First-principles data

RPBE//rev-vdW-DF2 gives dissociation of adsorbed CH3C(CH2)NH2 into CH2C(CH2)NH2* and H* on Si-terminated CoSi2(111) (remark: not checked against measurements) a ΔE of reaction with adsorbates at infinite separation of 0.11 eV.
HSE predicts that vacant O site in amorphous Ga–Zn oxide (Ga:Zn = 1:2) (sample #3, 156 atoms) (remark: a learned potential made the glass; not checked against measurements; corrected for the glass's own relaxation) has a minimax barrier for long-range diffusion starting at the lowest-energy site, charge state +2 of 1.32 eV.
r²SCAN gives the fcc Cu Σ9 (221)[1-10] symmetrical tilt grain boundary containing Mn (areal solute density 1.3 atoms/nm²) (remark: this method missed its lab check) an impurity segregation energy at its preferred segregation site, relative to its preferred site in bulk copper (negative if bound) of -0.11 eV.
HSE predicts that a copper dopant on a germanium site (Cu_Ge) in rutile germanium oxide (charge -1, spin 1, about D2h symmetry, nucleus: O with 2 Ge at 1.84 Å and 1 Cu at 1.96 Å, 1.96 Å from the atom with the most spin, mean of 2 alike) has an isotropic ¹⁷O hyperfine constant A_iso of -42.7 MHz, an electron–nuclear dipolar coupling constant T for ¹⁷O (A∥ = A_iso + 2T) of -10.0 MHz, an e²qQ/h for ¹⁷O of 8.40 MHz, a ηQ of 0.10, an atomic spin population (Voronoi partitioning) of 0.109 electrons and a s-orbital spin population in the atom's PAW sphere of 0.011 electrons.
HSE06 on r2SCAN geometries gives an O atom (bonded to 1 In and 3 Zn at 1.94 to 2.28 Å) in amorphous In-Zn mixed oxide with a molar In-to-Zn ratio of 1:1 (pristine structure from quench run 4) (remark: such values missed their lab check; a learned potential made the glass) a nuclear quadrupole coupling constant C_Q of ¹⁷O of -1.75 MHz.
HSE06 on r2SCAN geometries predicts that an In atom (bonded to 6 O; 2.72 Å from the defect) at an O vacancy holding two H (charge +2; as one H on metal and a hydroxyl; the missing O was bonded to 2 In, 1 Ga and 1 Zn; nearest metals Ga at 1.8 Å, In at 2.2 Å, Zn at 2.5 Å, In at 2.5 Å and In at 3.6 Å) in amorphous In-Ga-Zn oxide (In:Ga:Zn = 2:3:1) (remark: such values missed their lab check, which had only other elements; a learned potential made the glass; the sign means little, as η is near 1) has a ¹¹⁵In NQCC (C_Q) of 296 MHz.
RPBE-D3//r2SCAN+rVV10 gives SiCl4 adsorbed on the hydroxylated bixbyite In2O3 (111) surface (3.4 bridging OH nm⁻²) (associative (non-dissociative) adsorption at 0.56 nm⁻²) (remark: not checked against measurements; partly dissociated, with a bond stretched by over 18%; at best metastable, as a reacted form is lower in r2SCAN+rVV10; a bond of the surface opens) a binding energy to the surface (negative if bound) of -1.05 eV.
PBEsol (partly with r2SCAN force constants) + T-matrix and Boltzmann transport predicts that substitutional magnesium (Mg_C) in carbon (Fd-3m, no. 227) (defect conc. 1E20/cm3, q = +1, 3 unpaired e⁻, excl. free-carrier scattering) (remark: the same calculation in r2SCAN missed its lab check on dopants that give free carriers; leaves out scattering by the defect's spin or reorientation; from a small supercell, whose images affect the defect strongly) has a mean phonon scattering rate at 4 THz due solely to defect-induced IFC changes of 1.1 ns⁻¹, a mean phonon scattering rate at 6 THz due solely to defect-induced IFC changes of 13 ns⁻¹, a mean phonon scattering rate at 8 THz due solely to defect-induced IFC changes of 390 ns⁻¹, a mean phonon scattering rate at 12 THz due solely to defect-induced IFC changes of 72 ns⁻¹, a mean phonon scattering rate at 16 THz due solely to defect-induced IFC changes of 130 ns⁻¹ and a mean phonon scattering rate at 24 THz due solely to defect-induced IFC changes of 100 ns⁻¹.
HSE06 ΔSCF on r2SCAN geometries gives an O atom (neighbours Ga at 1.91 Å (which has 3 O), Ga at 1.94 Å (4 O), Zn at 2.02 Å (4 O), Zn at 2.04 Å (5 O); 2.7 Å from the defect) at interstitial H (charge -1; as H on metal; nearest metals Ga at 1.6 Å, In at 2.4 Å, Zn at 2.9 Å, Ga at 2.9 Å and Ga at 3.0 Å) in amorphous multicomponent oxide with In, Ga and Zn cations in a mole ratio of 1:3:6 (remark: not checked against measurements; a learned potential made the glass; usually not the lowest form at this charge; without the cell's charged background, about 0.2 eV higher per unit of positive charge) a core-electron binding energy shift ΔCEBE of O 1s from the O mean in the defect-free film of 0.80 eV.
HSE gives B on O's site in ferroelectric LiTaO3 (R3c) a d_min(B–O), q = +5 of 1.36 Å, an off-center displacement of B (charge state +5) of 1.55 Å, a d_min(B–O), q = +3 of 1.37 Å, an off-center displacement of B (charge state +3) of 1.67 Å, a d_min(B–O), q = -1 of 1.44 Å and an off-center displacement of B (charge state -1) of 1.52 Å.
r²SCAN predicts that phosphorus at the coincidence-lattice interface of ruthenium (0001) with the nitrogen-terminated (111) face of TiN (A = 1.01 nm² per solute, coincidence lattice of 16:13 surface meshes, azimuthal rotation 13.9°, TiN strained by 0.3% and 0.3%) (remark: this method missed its lab check; an idealized interface, with no sites tried inside the TiN) has a ΔW_sep per solute atom (Rice-Wang), solute on the TiN fracture surface, negative for embrittlement of -1.18 eV and a W_sep(segregated) − W_sep(clean) per unit area, solute on the TiN fracture surface of -0.19 J/m^2.
optB86b-vdW on r2SCAN geometries gives Mo dissolved in scandium trialuminide (Pm-3m, no. 221) (rich limits from the elemental reference phases or the onset of spontaneous vacancy formation, neglecting secondary compound phases) (remark: the same calculation in r2SCAN missed its lab check) an Al-rich equilibrium activation enthalpy of diffusion via V_Al, with its most stable site as the zero of energy of 4.31 eV and an equilibrium activation energy for diffusion by the Al vacancy mechanism, relative to its most stable site (Sc-rich limit) of 2.60 eV.
scalar-relativistic r2SCAN gives the scandium–iron neutral-atom pair in isolation (lowest-lying state found, unrestricted orbitals) a number of unpaired electrons (nα − nβ) at r = 1.2 Å of 1, a number of unpaired electrons (nα − nβ) at r = 1.3 Å of 1, a number of unpaired electrons (nα − nβ) at r = 1.4 Å of 1 and a number of unpaired electrons (nα − nβ) at r = 1.5 Å of 1.
r2SCAN+rVV10 gives a vacuum-separated ZrO2 (001) slab containing 8 cation planes and constructed from the non-centrosymmetric orthorhombic structure (space group Pca2_1) (c as the polar axis, each termination takes up 2 H2O per cell of area 27 Å², terminations named for their as-cleaved polarity) (remark: not checked against measurements; the film left that phase as it relaxed, and what it became depends on the search) an average bond length of 3-fold coordinated O at the positive polar surface of 2.10 Å, an average Bader charge of 3-fold coordinated O on the positive polar surface of -1.31 e, an average M–OH distance for OH bridging 2 metal centers on the P+ side of 2.21 Å and a mean atoms-in-molecules (AIM) charge of OH shared by 2 cations on the positively poled face of -0.70 e.
DFT-LDA gives polar orthorhombic (Pca21) HfO2 with La on 6.25% of the cation sites and compensating vacancies on 1.56% of the O sites (zero stress, one Hf30La2O63 SQS supercell, coherent switching, oxygen moving across the cation planes, Pbcm pathway) (remark: the same calculation in r2SCAN+rVV10 missed its lab check; real films switch at far lower fields) an intrinsic coercive field from the maximum slope of the switching path, forward of 18.9 MV/cm and an ideal coercive field from the steepest point of the switching energy profile, backward of 18.2 MV/cm.
r2SCAN+rVV10 gives one HF molecule in hydrogenated amorphous silicon carbonitride (SiCN:H) with 39% H (modelled as Si36N22C28H54) (at one cell's bottleneck, centred 1.91 Å from the nearest atom of the undisturbed glass, closest contact H to H 1.88 Å, at the transition state) (remark: the glass is a bond-switching model; for the intact gas, which may also react with the glass) a highest harmonic vibrational wavenumber of the guest in the rigid glass of 3940 cm⁻¹, a 2nd highest harmonic frequency from the guest-only partial Hessian of 310 cm⁻¹, a 3rd highest harmonic frequency of the guest (host atoms fixed) of 160 cm⁻¹, a 4th highest guest harmonic frequency in the frozen-host approximation of 120 cm⁻¹ and a 5th highest guest harmonic frequency in the frozen-host approximation of 80 cm⁻¹.
r2SCAN+rVV10 predicts that the etch step F2(g) → F (on a further Si) + F (on its neighbour Si and a further Si), with the surface's Si-Si parted (the first reaction of F2 near the Ge-Si back bond of (*Si)2GeF2; once the site has reacted with 1 F2; Ge in place of the reacting Si atom) on (2×1)-reconstructed Si(100) carrying one F on every dimer atom (in-plane supercell area: 1.18 nm2) (remark: the saddle may be that of another motion) has a ΔE_ZPE for the barrier measured from the adsorbed state of -0.01 eV and a zero-point correction to the apparent activation barrier, measured from the separated reactants of 0.01 eV.
LAK on r2SCAN geometries predicts that a Ga atom (neighbours O at 1.80, 1.85, 1.85 and 1.88 Å; nearest metal In at 3.03 Å; 2.51 Å from the defect) at interstitial H (charge 0; as H on metal; nearest metals Zn at 1.6 Å, Ga at 2.5 Å, Zn at 2.8 Å, Ga at 3.0 Å and In at 3.2 Å) in amorphous multicomponent oxide with In, Ga and Zn cations in a mole ratio of 1:3:2 (remark: a learned potential made the glass; the structure isn't a minimum in HSE06; the isotropic part lacks core polarization; this form is never the stable one in HSE06) has an isotropic component of the ⁶⁹Ga hyperfine coupling tensor of -22.1 MHz, a principal value of A(⁶⁹Ga) with the smallest magnitude of -21.4 MHz, a ⁶⁹Ga hyperfine principal value (intermediate in magnitude) of -22.3 MHz and a largest-magnitude principal value of the ⁶⁹Ga hyperfine tensor of -22.5 MHz.
ωB97X-D3(BJ) predicts that gaseous AlH3(AsH3)⁺ (doublet, cation of: (arsine)trihydridoaluminium) has a maximum integrated Hirshfeld spin density on one terminal H atom directly bound to the central Al of 0.30 and a Hirshfeld spin population on the arsine ligand of 0.03.
r²SCAN predicts that an O atom (bonded to 2 In and 2 Zn; 2.79 Å from the defect) at interstitial H (charge -1; as H on metal; nearest metals Ga at 1.6 Å, Zn at 2.4 Å, Zn at 2.4 Å, Zn at 2.8 Å and In at 3.0 Å) in low-density amorphous structure of InGaZnO4 at 5.24 grams per cubic centimetre (remark: not checked against measurements; a learned potential made the glass; usually not the lowest form at this charge; without the cell's charged background, about 0.2 eV higher per unit of positive charge; with the core hole its sign may differ) has an initial-state O 1s core-level shift (CLS) from the mean O binding energy in the defect-free film of 0.38 eV and a change in the atom's initial-state O 1s binding energy on introducing the defect of -0.15 eV.
transition-state theory on rev-vdW-DF2//r2SCAN+rVV10 gives tetrakis(tert-butoxo)hafnium adsorbed on a full inhibitor layer of aniline (bound by aniline + OH* → C6H6N* + H2O; 4.2 per nm²), less one molecule per cell, on amorphous HfO2 with 6.7×10¹⁴ OH/cm² (surface cell area 1.19 nm², p = 10 Pa) (remark: not checked against measurements; crowded by its periodic images; one patch of a glass that a learned potential made; with estimated vibrations) a log₁₀ of the equilibrium fractional surface coverage of the undissociated molecule at 250 °C, reactions excluded of -9.2.
r²SCAN predicts that Ga on Al's site in α-Al2O3 (R-3c) (net spin 1 μB at charge -1 and 0 μB at charge -2) (remark: one charge is never the lowest (negative U); such barriers missed their lab check, and real ones can be far lower) has a classical barrier to electron trapping by the defect in charge state -1, from configuration-coordinate curves of 0.12 eV.
HSE06 on r2SCAN+rVV10 geometries gives a vacuum-separated Hf0.5Zr0.5O2 (001) slab containing 6 cation planes and constructed from the non-centrosymmetric orthorhombic structure (space group Pca2_1) (polar axis along c, alternating Hf/Zr layers, uptake of 4 H2O per 26 Å² on each face, face polarity labels taken from the as-cut slab) (remark: not checked against measurements; the film left that phase as it relaxed, and what it became depends on the search; some molecules are loosely bound and turn easily; sensitive to the arrangement of H; the k-mesh can miss a band edge) an ionization energy at the positive polar face of 5.95 eV, an ionization energy (IE) at the face with negative polarization charge of 5.94 eV, an EA (positive polar face) of 1.07 eV, an electron affinity of the negative polar surface of 1.06 eV and a calculated bandgap (counting any surface states) of 4.9 eV.
r²SCAN predicts that an H atom (neighbours Zn at 1.70 Å (which has 4 O), In at 1.96 Å (4 O); nearest O at 2.17 and 2.39 Å) at interstitial H (charge 0; as H on metal; nearest metals Zn at 1.7 Å, In at 2.0 Å, Zn at 2.3 Å, In at 2.8 Å and In at 2.9 Å) in amorphous In-Zn mixed oxide with a molar In-to-Zn ratio of 1:2 (remark: a learned potential made the glass; the structure isn't a minimum in HSE06; this form is never the stable one in HSE06) has a s-orbital spin population in the atom's PAW sphere of 0.146 electrons.
r2SCAN-D4//ωB97X-D3(BJ) gives dissociative electron ionisation of an isolated RuH(CO) molecule giving neutral Ru(CO), H⁺ and 2 outgoing electrons (remark: not checked against measurements) a 0 K thermochemical threshold energy of 16.44 eV.
HSE gives an O atom (bonded to 3 Al at 1.80 to 1.91 Å; 1.9 Å from the defect's centre; 5.2 Å into the amorphous Al2O3 from the interface) at an O vacancy with added 2 F (charge 0; 5.6 Å into the amorphous Al2O3 from the interface) in a stack of bilayer of a-Al2O3 on top of a-InGaZnO4 (remark: one small model of the interface) an IAO-derived net atomic charge q(O) in the ground state of -0.88 e.
transition-state theory on r2SCAN+rVV10 predicts that the reaction Ru(tmm)(CO)3 → C7H5O3Ru* + H* (by C-H scission; Ru(tmm)(CO)3 = tricarbonyl(trimethylenemethane)ruthenium) at a full inhibitor layer of butanethiol (bound by BuSH → C4H9S* + ½ H2; 5.7 per nm²) on bare (0001) face of ruthenium (surface cell area 1.57 nm², p = 10 Pa) (remark: not checked against measurements; from a constrained structure, not a true saddle; the inhibitors move aside, over an unknown barrier; with estimated vibrations) has a log10 A (s⁻¹), reaction from the adsorbed state, 250 °C of 12.5 and a log10(k/s⁻¹) from the adsorbed state at 250 °C of -32.4.
r2SCAN+rVV10//rev-vdW-DF2 predicts that Al(CH3CH(CH2)CH3)2(Me-amd)/RhAl(110) (Al/Rh-terminated) (Me-amd: N,N'-dimethylacetamidinate) (remark: the same calculation in rev-vdW-DF2 missed its lab check) has a ΔE_ads (negative for stable adsorption) of -2.35 eV and a formation energy ΔEf with respect to solid aluminum and gaseous CH4, NH3 and H2 of 7.30 eV.
GGA-PBEsol gives rutile TiO2 with 1 Ti replaced by Zr in a supercell of 8 formula units ((110) epi layer, fully strained to IrO2, sp. gr. Cm, ideal rutile cell setting, a ≤ b) (remark: the same calculation in r2SCAN+rVV10 missed its lab check; for one orientation of the dopants; the cell is polar, so this may be a frozen ferroelectric's response; its symmetry isn't settled; r2SCAN+rVV10 missed a lab check of how strain shifts anatase's soft mode; undoped rutile TiO2 comes out much too soft) a soft phonon frequency for polarization along a of -9 cm⁻¹, a wavenumber of the soft transverse optical phonon polarised along b of -9 cm⁻¹, a soft phonon frequency for polarization along c of 29 cm⁻¹, a soft-mode share of the a-axis lattice permittivity of 0.80, a soft-mode share of the b-axis lattice permittivity of 0.80 and a soft-mode fraction of the ionic dielectric tensor component ε_ion,cc of 0.22.
HSE06 on r2SCAN+rVV10 geometries predicts that tetragonal (P42/nmc) ZrO2 with Yb on 12.5% of the cation sites and compensating vacancies on 3.12% of the O sites (stress-free, one quasi-random Zr28Yb4O62 cell) (remark: not checked against measurements; 4f levels left out) has a highest occupied electronic level measured from that of the polar Pca2_1 structure, with energies lined up at the anions of -0.07 eV and an E_CBM − E_CBM(polar Pca21 phase), aligned at the anions of 0.31 eV.
transition-state theory on r2SCAN+rVV10 predicts that bis(tert-butylimido)bis(dimethylamido)molybdenum adsorbed on a full inhibitor layer of trimethoxy(propyl)silane (bound by Si(nPr)(OMe)3 + H* → SiC5H13O2* + CH4O; 2.8 per nm²) on amorphous SiO2 with 4.1×10¹⁴ OH/cm² (1.45 nm² periodic slab model) (remark: not checked against measurements; one patch of a glass that a learned potential made; the slab has a lower form; with estimated vibrations) has an Arrhenius activation energy for molecular desorption (250 °C) of 0.71 eV, a log10 of the pre-exponential factor for molecular desorption in s⁻¹ at 250 °C of 19.7, a common logarithm of k_des in s⁻¹ for the molecularly adsorbed species leaving intact at 150 °C of 11.3 and a common logarithm of k_des in s⁻¹ for the molecularly adsorbed species leaving intact at 250 °C of 12.9.
rev-vdW-DF2 gives an adlayer of atomic Cl on Al/Ir-terminated IrAl(110) (1.02 nm² cell) (remark: lies above a mixture of thinner and denser layers in rev-vdW-DF2) a work function at a coverage of 10.8 per nm² of 6.06 eV and an average QTAIM (Bader) charge per adsorbate at 10.8 nm⁻² of -0.56 e.